{"compound": "Cs2AgLaI6", "space_group": "P-3m1", "method": "r2SCAN+rVV10", "electron density of states mass [m_e]": 1.7, "effective density of conduction states at 300 K [per cm³]": 5.3e+19, "distance to the next conduction band [eV]": 0.12, "hole mass [m_e]": 1.7, "hole density of states mass [m_e]": 6.7, "effective density of valence states at 300 K [per cm³]": 4.4e+20}